## 4H-SiC (P63mc) with P on 2.08% of the C sites (1.0×10²¹ cm⁻³), periodic array of neutral dopants, site beside 4 Si (hexagonal), at the undoped r2SCAN lattice, site symmetry 3m, no spin-orbit coupling
HSE06 on r2SCAN geometries results
remark: not checked against measurements
calculated undoped band-gap energy Eg0: 3.136 eV

## amorphous gallium zinc oxide with an atomic Ga:Zn ratio of 2:1, Ga atom (neighbours O at 1.83, 1.84, 1.86 and 1.92 Å; nearest metal Zn at 2.95 Å; 2.43 Å from the defect) at interstitial H (charge +1; as a hydroxyl; nearest metals Ga at 2.4 Å, Zn at 2.5 Å, Ga at 2.7 Å, Ga at 2.8 Å and Zn at 2.8 Å)
DFT-r2SCAN results
remark: such values missed their lab check; a learned potential made the glass; the sign means little, as η is near 1
⁷¹Ga C_Q: -19.6 MHz
EFG tensor asymmetry: 0.99

## amorphous indium gallium oxide with an atomic In:Ga ratio of 1:1, O atom (bonded to 2 In and 2 Ga; 3.63 Å from the defect) at interstitial H (charge +1; as a hydroxyl; nearest metals Ga at 2.4 Å, Ga at 2.5 Å, In at 2.5 Å, In at 2.6 Å and Ga at 3.1 Å)
LAK on r2SCAN geometries results
remark: such values missed their lab check; a learned potential made the glass
C_Q (e²qQ/h) of ¹⁷O: 1.43 MHz

## CH3C(CH3)NCH(ads) on CoSi2(111) with Si termination
rev-vdW-DF2 results
remark: this method missed its lab check
formation energy taking CH4(g), NH3(g) and H2(g) as reference states: 3.53 eV